Relaxed structures from a DFT study of a free-standing (111) film of 6 cation layers cut from polar orthorhombic (Pca21) ZrO2; polar axis c, 1×2 cell, with 2 × (OH⁻ added on the positive face and H⁺ added on the negative face), doped with 2 Al for Zr and 1 O vacancy per 92 Å² cell

They can include metastable forms, forms that only their symmetry keeps from distorting, and reference structures, such as a clean host or a free molecule. Many lattices were held, and may come from another functional. Learned potentials proposed many of the starting structures, and made any amorphous part.

A film (2 Al, 4 H, 97 O and 46 Zr atoms), relaxed in r2SCAN+rVV10:
149
Lattice="7.1749 0 0 7.1432 12.7555 0 0 0 32.9" pbc="T T F"
H 8.629 3.811 6.997
H 9.261 11.689 7.014
O 8.097 3.353 7.655
O 9.197 11.06 7.739
O 4.656 6.45 8.104
O 8.878 5.872 8.205
O 12.296 12.123 8.204
O 0.602 0.459 8.285
O 7.211 8.893 8.344
O 3.739 2.683 8.41
Zr 3.555 4.961 8.942
O 10.561 8.928 8.933
Zr 7.156 11.352 8.882
Zr 1.792 1.857 9.084
Zr 8.817 7.765 9.099
Zr 5.435 8.046 9.07
Zr 5.235 1.332 9.186
Zr 10.792 11.068 9.216
Zr 7.385 4.622 9.321
O 6.796 2.638 9.594
O 3.345 0.344 9.738
O 7.023 6.659 9.78
O 12.697 10.138 9.874
O 9.186 3.812 10.042
O 5.217 4.675 10.043
O 8.611 11.045 10.208
O 10.081 6.461 10.325
O 13.47 12.739 10.426
O 8.286 8.453 11.047
O 4.549 2.076 11.103
O 5.206 7.841 11.101
O 1.644 1.463 11.191
O 10.831 11.04 11.414
O 7.369 4.684 11.511
Zr 5.463 3.724 11.893
Zr 7.088 6.843 11.908
Zr 3.474 0.479 11.967
Zr 12.453 9.781 12.041
Zr 8.947 10.113 12.035
Zr 7.2 0.252 12.196
Zr 8.963 3.338 12.206
Zr 10.807 6.627 12.187
O 3.429 4.518 12.262
O 6.934 10.887 12.35
O 6.98 2.297 12.672
O 10.581 8.689 12.706
O 5.494 5.844 12.809
O 9.027 12.183 12.899
O 5.196 0.206 13.009
O 8.777 6.524 12.991
O 6.457 8.415 13.238
O 2.918 2.047 13.474
O 5.324 3.568 13.972
O 11.795 10.467 14.023
O 8.755 9.819 14.123
O 8.283 3.933 14.156
O 10.836 6.62 14.435
O 7.249 0.39 14.552
Zr 6.825 2.515 14.776
Zr 10.629 8.839 14.825
Zr 8.981 5.679 14.919
Zr 12.463 12.139 14.938
Zr 5.259 5.371 15.002
O 3.333 0.163 15.122
O 6.98 6.489 15.11
Zr 7.178 8.63 15.134
Zr 8.82 11.783 15.08
Al 3.524 2.097 15.237
O 3.448 4.055 15.592
O 6.941 10.701 15.692
O 5.217 1.61 15.787
O 9.044 7.78 15.795
O 5.155 8.496 15.896
O 6.509 4.067 16.141
O 10.07 10.407 16.177
O 8.775 5.387 16.989
O 4.606 5.978 16.969
O 12.334 11.958 17.016
O 8.34 12.453 17.04
O 2.999 2.051 17.082
O 7.215 8.614 17.375
O 7.182 1.994 17.709
Zr 3.385 4.31 17.677
Zr 5.323 7.694 17.848
Zr 7.006 10.9 17.783
Zr 5.187 1.117 17.95
Zr 8.836 7.338 17.932
Al 1.658 1.159 18.001
Zr 7.185 4.148 18.036
O 10.508 8.487 18.078
Zr 10.715 10.673 18.063
O 5.137 3.665 18.569
O 6.916 6.229 18.574
O 10.569 12.668 18.64
O 12.568 9.846 18.693
O 9.014 3.508 18.837
O 8.698 10.521 18.866
O 10.103 5.995 19.076
O 13.565 12.513 19.086
O 1.567 1.086 19.86
O 4.636 1.629 19.933
O 8.246 7.985 19.902
O 5.168 7.496 19.974
O 7.083 4.222 20.261
O 10.753 10.625 20.324
Zr 3.411 0.064 20.696
Zr 6.982 6.454 20.676
Zr 5.295 3.304 20.843
Zr 8.898 9.688 20.813
Zr 8.775 3.023 20.898
Zr 12.355 9.41 20.935
O 3.351 4.11 21.012
Zr 3.521 6.287 20.958
O 6.895 10.501 20.977
Zr 7.114 12.665 20.961
O 6.921 1.907 21.541
O 5.37 5.449 21.636
O 10.481 8.288 21.56
O 8.702 6.035 21.736
O 8.943 11.826 21.65
O 12.288 12.453 21.762
O 2.845 1.661 22.064
O 6.478 8.037 22.081
O 5.145 3.139 22.914
O 8.139 3.679 22.87
O 8.717 9.538 22.915
O 11.747 10.045 22.888
O 3.591 6.322 23.254
O 7.175 12.709 23.252
Zr 8.863 5.429 23.699
Zr 12.446 11.821 23.707
Zr 6.99 2.061 23.752
Zr 5.111 4.986 23.757
Zr 10.555 8.436 23.755
Zr 8.685 11.362 23.768
Zr 3.374 1.955 23.979
O 6.835 6.02 24.036
Zr 6.949 8.343 23.992
O 10.413 12.409 24.027
O 5.243 1.08 24.5
O 3.237 4.092 24.472
O 8.808 7.454 24.492
O 6.817 10.485 24.491
O 1.524 1.724 24.739
O 5.091 8.088 24.736
O 6.227 3.615 25.121
O 9.811 9.995 25.125
H 6.719 3.909 25.891
H 10.3 10.272 25.903

A film (2 Al, 4 H, 97 O and 46 Zr atoms), relaxed in r2SCAN+rVV10:
149
Lattice="7.1749 0 0 7.1432 12.7555 0 0 0 33" pbc="T T F"
H 9.229 11.56 6.988
H 8.606 3.809 7.068
O 8.07 3.342 7.717
O 9.144 11.05 7.799
O 4.67 6.378 8.185
O 8.858 5.838 8.293
O 12.273 12.063 8.25
O 0.488 0.46 8.384
O 7.195 8.82 8.413
O 3.712 2.693 8.484
Zr 3.534 4.909 9.013
O 10.555 8.88 8.971
Zr 7.12 11.32 8.969
Zr 1.754 1.845 9.135
Zr 5.424 7.995 9.148
Zr 5.267 1.278 9.233
Zr 8.805 7.728 9.189
Zr 10.767 11.013 9.252
Zr 7.344 4.6 9.396
O 6.775 2.629 9.647
O 3.313 0.321 9.752
O 7.007 6.622 9.882
O 12.691 10.092 9.923
O 9.138 3.789 10.127
O 5.169 4.651 10.167
O 8.619 10.987 10.243
O 10.076 6.431 10.41
O 13.397 12.708 10.523
O 4.565 2.048 11.129
O 8.29 8.409 11.137
O 1.551 1.437 11.223
O 5.198 7.817 11.191
O 10.833 10.984 11.436
O 7.295 4.641 11.607
Zr 3.483 0.419 11.922
Zr 5.38 3.693 11.992
Zr 7.064 6.821 12.002
Zr 12.464 9.762 12.113
Zr 8.948 10.096 12.103
Zr 7.188 0.259 12.324
Zr 8.849 3.307 12.259
Zr 10.776 6.6 12.28
O 3.36 4.479 12.374
O 6.955 10.863 12.372
O 10.577 8.668 12.796
O 6.924 2.304 12.914
O 5.464 5.824 12.927
O 9.086 12.161 12.93
O 5.151 0.163 13.06
O 8.749 6.449 13.085
O 2.911 1.975 13.329
O 6.492 8.4 13.32
O 5.179 3.563 14.13
O 11.86 10.436 14.093
O 8.782 9.841 14.206
O 8.282 3.8 14.354
O 0.113 0.165 14.497
O 10.812 6.636 14.53
Al 6.726 2.829 14.769
Zr 10.658 8.856 14.916
Zr 8.96 5.67 15.033
Zr 12.581 12.123 15.001
Zr 5.258 5.461 15.141
Zr 8.873 11.809 15.141
O 3.425 0.185 15.219
Zr 3.718 2.265 15.151
O 6.998 6.496 15.214
Zr 7.207 8.661 15.223
O 5.587 1.611 15.739
O 3.411 4.27 15.777
O 7.007 10.695 15.822
O 9.056 7.801 15.883
O 5.196 8.494 15.977
O 6.503 4.029 16.204
O 10.128 10.427 16.266
O 8.78 5.454 17.123
O 4.682 6.052 17.1
O 12.405 12.017 17.095
O 8.4 12.547 17.106
O 3.242 2.097 17.275
O 7.26 8.655 17.478
Zr 3.439 4.427 17.879
Zr 7.08 10.947 17.891
Zr 5.317 1.152 18.034
O 7.236 2.049 17.983
Zr 8.87 7.402 18.039
Zr 5.384 7.764 17.975
Al 1.78 1.202 18.13
Zr 7.222 4.192 18.105
Zr 10.777 10.723 18.148
O 10.559 8.535 18.179
O 5.2 3.823 18.736
O 6.965 6.288 18.698
O 10.621 12.707 18.737
O 12.63 9.899 18.783
O 9.074 3.548 18.922
O 8.769 10.572 18.959
O 10.145 6.065 19.2
O 13.633 12.522 19.198
O 1.66 1.13 19.984
O 4.744 1.673 20.01
O 8.298 8.049 20.013
O 5.225 7.554 20.095
O 7.176 4.281 20.376
O 10.827 10.673 20.422
Zr 3.499 0.115 20.79
Zr 7.054 6.5 20.787
Zr 5.383 3.353 20.937
Zr 8.974 9.741 20.923
Zr 8.848 3.073 20.997
O 3.425 4.161 21.097
Zr 3.599 6.343 21.087
Zr 12.427 9.467 21.053
O 6.972 10.548 21.087
Zr 7.196 12.715 21.068
O 7.004 1.956 21.647
O 5.443 5.498 21.748
O 10.548 8.342 21.676
O 9.026 11.875 21.755
O 8.778 6.096 21.852
O 12.371 12.5 21.867
O 2.941 1.714 22.163
O 6.542 8.087 22.199
O 5.224 3.191 23.018
O 8.224 3.729 22.976
O 8.789 9.589 23.025
O 11.819 10.098 22.998
O 0.113 0.004 23.354
O 3.669 6.373 23.363
Zr 8.937 5.48 23.81
Zr 12.526 11.875 23.814
Zr 7.072 2.113 23.857
Zr 5.188 5.03 23.869
Zr 10.629 8.489 23.872
Zr 8.764 11.415 23.874
Zr 3.456 2.004 24.079
O 6.911 6.07 24.15
Zr 7.022 8.394 24.103
O 10.493 12.461 24.133
O 5.325 1.13 24.603
O 3.317 4.143 24.581
O 8.884 7.506 24.604
O 6.892 10.54 24.598
O 1.605 1.772 24.842
O 5.165 8.145 24.854
O 6.309 3.662 25.228
O 9.885 10.049 25.236
H 6.799 3.955 25.999
H 10.376 10.329 26.012

A film (2 Al, 4 H, 97 O and 46 Zr atoms), relaxed in r2SCAN+rVV10:
149
Lattice="7.1749 0 0 7.1432 12.7555 0 0 0 32.9" pbc="T T F"
H 9.065 12.109 7.012
H 7.93 1.657 7.621
O 8.924 11.336 7.574
O 5.924 0.287 7.724
O 4.395 6.505 8.101
O 7.108 8.511 8.08
O 8.755 5.574 8.241
O 1.239 1.126 8.257
O 3.72 2.829 8.446
Zr 6.99 11.741 8.728
Zr 5.343 8.041 8.902
O 10.332 8.946 8.877
Zr 5.398 1.75 9.035
O 6.495 3.393 8.987
Zr 3.467 4.934 8.971
Zr 8.662 7.595 8.961
O 12.557 10.444 9.046
Zr 10.449 10.999 9.095
Al 2.387 1.903 9.348
O 3.571 0.36 9.548
Al 7.589 4.717 9.468
O 6.911 6.467 9.695
O 9.093 3.639 9.955
O 8.599 11.126 10.075
O 6.434 0.243 10.244
O 9.699 6.422 10.382
O 4.644 5.076 10.578
O 5.192 7.959 10.948
O 8.091 8.489 10.872
O 1.741 1.38 11.02
O 4.571 2.196 11.04
O 10.861 10.916 11.202
O 7.285 4.634 11.364
Zr 3.566 0.412 11.76
Zr 7.057 6.811 11.784
Zr 8.925 10.031 11.886
Zr 5.399 3.791 11.983
Zr 0.141 0.226 12.09
Zr 8.872 3.312 12.076
Zr 10.767 6.511 12.075
Zr 12.412 9.743 12.1
O 6.911 10.875 12.111
O 7.029 2.248 12.613
O 3.239 4.516 12.585
O 10.542 8.622 12.602
O 9.133 12.09 12.756
O 5.215 0.113 12.873
O 5.542 5.815 12.883
O 8.69 6.613 12.963
O 2.851 1.914 13.215
O 6.398 8.387 13.19
O 11.76 10.42 13.949
O 5.206 3.398 14.029
O 8.122 4.051 13.997
O 8.738 9.78 13.99
O 7.305 0.234 14.318
O 10.843 6.645 14.363
Zr 7.062 2.422 14.785
Zr 8.982 5.685 14.845
Zr 10.606 8.77 14.755
Zr 12.568 12.079 14.873
Zr 5.262 5.358 14.986
Zr 8.862 11.71 14.952
O 3.408 0.075 15.109
Zr 3.603 2.223 15.065
Zr 7.163 8.584 15.07
O 6.947 6.483 15.18
O 3.387 4.269 15.606
O 6.95 10.656 15.578
O 5.478 1.369 15.724
O 9.038 7.768 15.744
O 1.588 2.14 15.873
O 5.139 8.536 15.866
O 9.993 10.351 16.139
O 6.404 3.973 16.172
O 4.622 6.051 16.939
O 8.222 12.412 16.909
O 8.758 5.421 16.972
O 12.332 11.804 16.974
O 3.668 2.237 17.318
O 7.232 8.635 17.316
Zr 3.452 4.434 17.738
Zr 7.029 10.814 17.727
Zr 1.792 1.325 17.842
Zr 5.357 7.718 17.837
Zr 5.263 0.973 17.917
Zr 8.828 7.346 17.906
O 6.961 2.09 18.049
Zr 7.166 4.235 18.024
Zr 10.73 10.606 18.017
O 10.522 8.477 18.061
O 6.949 6.289 18.56
O 10.525 12.66 18.564
O 9.031 3.408 18.698
O 12.598 9.798 18.694
O 5.15 4.135 18.835
O 8.722 10.516 18.827
O 10.023 6.01 19.097
O 13.615 12.389 19.089
O 4.67 1.64 19.888
O 8.233 8.024 19.885
O 1.606 1.09 19.967
O 5.174 7.472 19.963
O 7.223 4.265 20.28
O 10.791 10.641 20.279
Zr 3.452 0.078 20.684
Zr 7.023 6.46 20.681
Zr 5.362 3.322 20.806
Zr 8.931 9.697 20.803
Zr 8.814 3.023 20.929
Zr 12.383 9.403 20.927
O 3.356 4.113 21.011
Zr 3.57 6.278 20.965
O 6.927 10.491 21.009
Zr 7.144 12.654 20.966
O 6.94 1.915 21.539
O 10.509 8.293 21.538
O 5.419 5.439 21.644
O 8.99 11.816 21.645
O 8.739 6.087 21.759
O 12.314 12.461 21.757
O 2.914 1.65 22.084
O 6.482 8.029 22.082
O 5.176 3.147 22.909
O 8.189 3.676 22.871
O 8.746 9.525 22.907
O 11.76 10.054 22.87
O 3.637 6.326 23.238
O 7.209 12.704 23.24
Zr 7.018 2.059 23.746
Zr 8.904 5.44 23.703
Zr 10.589 8.436 23.745
Zr 12.476 11.816 23.703
Zr 5.15 4.978 23.759
Zr 8.721 11.355 23.76
Zr 3.415 1.958 23.989
O 6.875 6.023 24.044
Zr 6.985 8.335 23.988
O 10.448 12.399 24.043
O 5.282 1.074 24.5
O 3.276 4.104 24.481
O 8.853 7.452 24.499
O 6.847 10.482 24.482
O 1.555 1.725 24.731
O 5.125 8.102 24.731
O 6.267 3.61 25.118
O 9.838 9.987 25.118
H 6.762 3.898 25.888
H 10.333 10.274 25.888

A film (2 Al, 4 H, 97 O and 46 Zr atoms), relaxed in r2SCAN+rVV10:
149
Lattice="7.1749 0 0 7.1432 12.7555 0 0 0 32.9" pbc="T T F"
H 8.741 10.473 6.989
H 1.08 1.234 7.461
O 8.832 11.205 7.61
O 5.864 0.217 7.762
O 4.379 6.5 8.136
O 7.118 8.506 8.08
O 8.752 5.564 8.27
O 1.125 1.082 8.407
O 3.698 2.792 8.461
Zr 6.951 11.716 8.783
Zr 5.352 8.029 8.929
O 10.315 8.95 8.867
O 6.438 3.428 9.05
Zr 3.463 4.911 9
Zr 8.668 7.584 8.994
Zr 5.412 1.739 9.05
O 12.543 10.402 9.123
Zr 10.423 11.009 9.133
Al 2.372 1.879 9.38
Al 7.581 4.715 9.497
O 3.574 0.347 9.58
O 6.902 6.473 9.716
O 9.083 3.627 9.977
O 8.602 11.191 10.14
O 6.399 0.239 10.29
O 9.683 6.414 10.414
O 4.628 5.083 10.608
O 8.085 8.501 10.887
O 5.182 7.948 10.973
O 1.736 1.373 11.052
O 4.557 2.198 11.057
O 10.85 10.904 11.229
O 7.288 4.643 11.391
Zr 3.567 0.41 11.788
Zr 7.057 6.811 11.812
Zr 8.92 10.036 11.923
Zr 5.4 3.786 11.997
Zr 0.144 0.221 12.117
Zr 8.871 3.31 12.102
Zr 10.765 6.509 12.103
Zr 12.408 9.737 12.115
O 6.906 10.873 12.144
O 7.026 2.246 12.632
O 3.233 4.516 12.613
O 10.539 8.621 12.626
O 9.138 12.087 12.796
O 5.211 0.116 12.905
O 5.542 5.811 12.904
O 8.686 6.62 12.992
O 2.849 1.913 13.24
O 6.396 8.384 13.21
O 5.205 3.394 14.046
O 8.118 4.05 14.02
O 8.735 9.777 14.018
O 11.759 10.417 13.968
O 7.302 0.232 14.341
O 10.843 6.644 14.386
Zr 7.06 2.419 14.806
Zr 10.606 8.768 14.779
Zr 8.982 5.682 14.869
Zr 12.566 12.075 14.898
Zr 5.262 5.353 15.006
Zr 8.862 11.709 14.981
O 3.407 0.074 15.142
Zr 3.603 2.22 15.089
Zr 7.162 8.581 15.094
O 6.945 6.481 15.203
O 3.387 4.267 15.628
O 6.949 10.654 15.604
O 5.478 1.367 15.749
O 9.038 7.765 15.767
O 1.586 2.139 15.896
O 5.138 8.534 15.889
O 6.401 3.969 16.195
O 9.994 10.349 16.163
O 8.218 12.412 16.934
O 8.756 5.418 16.994
O 4.621 6.048 16.96
O 12.331 11.801 16.999
O 3.667 2.237 17.341
O 7.23 8.632 17.339
Zr 3.452 4.432 17.761
Zr 7.026 10.812 17.752
Zr 5.262 0.971 17.94
Zr 1.791 1.324 17.864
Zr 8.826 7.344 17.928
Zr 5.355 7.714 17.859
Zr 7.164 4.232 18.047
Zr 10.73 10.604 18.042
O 6.959 2.088 18.075
O 10.521 8.474 18.084
O 6.949 6.287 18.582
O 10.523 12.659 18.587
O 9.03 3.407 18.721
O 12.597 9.795 18.718
O 5.149 4.134 18.858
O 8.72 10.514 18.85
O 10.022 6.008 19.12
O 13.612 12.386 19.114
O 4.668 1.639 19.912
O 8.231 8.023 19.908
O 1.605 1.088 19.99
O 5.172 7.469 19.986
O 7.222 4.263 20.304
O 10.789 10.639 20.302
Zr 3.45 0.076 20.707
Zr 7.022 6.458 20.704
Zr 5.361 3.32 20.83
Zr 8.93 9.695 20.827
Zr 12.382 9.4 20.949
Zr 8.812 3.021 20.951
O 3.355 4.111 21.035
Zr 3.569 6.276 20.988
O 6.926 10.489 21.033
Zr 7.143 12.652 20.99
O 6.939 1.913 21.562
O 10.508 8.291 21.561
O 5.417 5.437 21.666
O 8.989 11.813 21.668
O 8.738 6.085 21.782
O 12.313 12.459 21.78
O 2.912 1.648 22.106
O 6.48 8.026 22.105
O 5.175 3.145 22.932
O 8.188 3.674 22.893
O 8.745 9.522 22.93
O 11.758 10.052 22.892
O 3.636 6.325 23.261
O 7.209 12.702 23.263
Zr 8.903 5.438 23.725
Zr 12.475 11.814 23.725
Zr 7.017 2.057 23.769
Zr 5.148 4.977 23.782
Zr 10.588 8.434 23.768
Zr 8.72 11.353 23.783
Zr 3.414 1.956 24.011
Zr 6.984 8.333 24.01
O 6.874 6.021 24.065
O 10.446 12.397 24.065
O 5.28 1.072 24.52
O 3.275 4.102 24.502
O 8.851 7.45 24.52
O 6.845 10.479 24.502
O 1.554 1.723 24.755
O 5.124 8.101 24.754
O 6.265 3.608 25.141
O 9.836 9.985 25.141
H 6.761 3.896 25.911
H 10.332 10.272 25.911

A film (2 Al, 4 H, 97 O and 46 Zr atoms), relaxed in r2SCAN+rVV10:
149
Lattice="7.1749 0 0 7.1432 12.7555 0 0 0 32.9" pbc="T T F"
H 5.214 0.023 6.975
H 1.085 1.254 7.456
O 5.889 0.344 7.58
O 8.875 11.314 7.745
O 7.121 8.553 8.15
O 4.39 6.535 8.163
O 8.76 5.587 8.283
O 1.023 1.188 8.413
O 3.709 2.806 8.467
Zr 7.138 11.655 8.752
Zr 5.317 8.119 8.93
O 10.328 8.943 8.944
O 12.542 10.499 8.879
Zr 3.471 4.958 9.018
Zr 8.663 7.611 9.01
Zr 5.425 1.822 9.126
O 6.418 3.496 9.106
Zr 10.345 11.017 9.059
Al 2.36 1.892 9.375
Al 7.604 4.761 9.535
O 3.564 0.374 9.556
O 6.921 6.493 9.751
O 9.087 3.64 9.988
O 6.416 0.248 10.216
O 8.529 11.205 10.214
O 9.684 6.416 10.432
O 4.63 5.106 10.638
O 8.11 8.513 10.925
O 1.74 1.379 11.047
O 5.2 8.017 10.971
O 4.589 2.208 11.057
O 10.85 10.913 11.225
O 7.301 4.661 11.425
Zr 3.558 0.39 11.77
Zr 7.054 6.841 11.829
Zr 5.415 3.814 12.019
Zr 8.938 10.034 11.962
Zr 0.125 0.208 12.078
Zr 8.875 3.309 12.114
Zr 10.756 6.515 12.124
Zr 12.386 9.769 12.166
O 6.895 10.875 12.189
O 7.028 2.243 12.628
O 3.23 4.525 12.634
O 10.543 8.623 12.661
O 9.134 12.098 12.8
O 5.207 0.106 12.884
O 5.537 5.83 12.923
O 8.683 6.632 13.013
O 2.867 1.916 13.235
O 6.382 8.395 13.24
O 8.121 4.047 14.031
O 8.733 9.784 14.04
O 11.728 10.434 14.01
O 5.21 3.405 14.056
O 7.296 0.24 14.336
O 10.836 6.646 14.412
Zr 7.059 2.417 14.806
Zr 10.599 8.77 14.815
Zr 8.976 5.684 14.883
Zr 12.568 12.091 14.906
Zr 5.259 5.36 15.025
Zr 8.855 11.724 14.991
O 3.403 0.083 15.15
Zr 3.597 2.226 15.092
Zr 7.157 8.587 15.114
O 6.942 6.486 15.222
O 3.385 4.27 15.642
O 6.941 10.663 15.613
O 5.474 1.375 15.752
O 9.03 7.768 15.789
O 1.584 2.138 15.9
O 5.134 8.543 15.912
O 6.402 3.972 16.205
O 9.972 10.357 16.189
O 8.207 12.423 16.943
O 8.753 5.422 17.009
O 4.619 6.053 16.978
O 12.325 11.81 17.008
O 3.662 2.242 17.352
O 7.226 8.64 17.357
Zr 3.447 4.436 17.774
Zr 7.021 10.819 17.763
Zr 1.787 1.331 17.876
Zr 8.822 7.348 17.946
Zr 5.352 7.72 17.88
Zr 5.256 0.978 17.951
O 6.954 2.094 18.085
Zr 7.158 4.238 18.057
O 10.516 8.48 18.1
Zr 10.724 10.612 18.057
O 6.944 6.292 18.598
O 10.517 12.665 18.599
O 9.024 3.412 18.732
O 12.593 9.803 18.733
O 5.144 4.137 18.871
O 8.712 10.525 18.868
O 10.018 6.013 19.135
O 13.605 12.392 19.126
O 4.663 1.645 19.924
O 8.225 8.029 19.924
O 1.598 1.095 20.002
O 5.167 7.475 20.002
O 7.216 4.269 20.317
O 10.784 10.646 20.316
Zr 3.444 0.083 20.72
Zr 7.016 6.463 20.719
Zr 5.356 3.325 20.843
Zr 8.924 9.702 20.842
Zr 8.806 3.027 20.965
O 3.349 4.116 21.048
Zr 3.564 6.282 21.002
Zr 12.376 9.408 20.965
O 6.919 10.496 21.05
Zr 7.137 12.658 21.002
O 6.933 1.919 21.575
O 10.502 8.297 21.575
O 5.412 5.443 21.68
O 8.983 11.821 21.682
O 8.733 6.091 21.796
O 12.306 12.466 21.794
O 2.905 1.654 22.12
O 6.474 8.033 22.12
O 5.169 3.152 22.945
O 8.182 3.68 22.907
O 8.739 9.529 22.945
O 11.751 10.059 22.907
O 3.63 6.331 23.276
O 7.202 12.709 23.276
Zr 8.897 5.444 23.739
Zr 12.469 11.822 23.739
Zr 7.012 2.064 23.783
Zr 5.143 4.982 23.796
Zr 10.582 8.441 23.783
Zr 8.714 11.36 23.796
Zr 3.407 1.963 24.025
Zr 6.978 8.34 24.024
O 6.868 6.027 24.08
O 10.44 12.404 24.079
O 5.274 1.079 24.533
O 3.269 4.108 24.516
O 8.845 7.457 24.534
O 6.839 10.486 24.516
O 1.548 1.729 24.769
O 5.118 8.108 24.769
O 6.26 3.614 25.155
O 9.829 9.992 25.156
H 6.755 3.903 25.925
H 10.326 10.281 25.924
